DFT results

O vacancy with 2 N in place of 2 O beside it near the interface of amorphous HfO2 on amorphous SiO2, 0.3 angstroms inside the HfO2 (amorphous) from interface 1 by HISS (remark: one site in one model; a metastable level in HSE06; involves a charge at which two N have bonded as N2 or its anion; a nearby site is lower; a lower state of another sort isn't counted; includes a wider rearrangement of the stack; its depth differs with its charge; the same calculation in HSE06 missed its lab check) -> (+3/+2) charge transition level above the a-HfO2 VBM 1.97 eV